DFT results

NiCu2AgAuAl2 (P4/nmm) by DFT-r2SCAN → volumetric mass density 9.49 g/cm³, cohesive energy per atom 4.00 eV per atom, D(E_F) 0.27 per eV per atom
Ta₃₅WN₁₈ (#8) by DFT-r2SCAN → B_0 303 GPa
La₂MgNiO₆ (#148) by DFT-r2SCAN → volumetric mass density 6.66 g/cm³, ΔE vs. competing phases -45 meV per atom, cohesive energy per atom 5.95 eV per atom
EuCo5P3 (Cmcm), (001) surface by PET-MAD, on structures that it relaxed and DFT didn't (remark: on (001), next to Co, Eu and P) → N₂ dissociation final-state energy E_FS (adjacent fragments, ML potential energies and geometries) 0.15 eV